Q: What does DFT (r2SCAN) give for monoclinic InAgMgS3 [Cm]?
A: The mean atomic volume is 24 Å3/atom.

Task: estimate the v2-sregTM result for the (001) surface of Ca2RhN2 [I4/mmm] (6.1 Å film).
Answer: WF 2.5 eV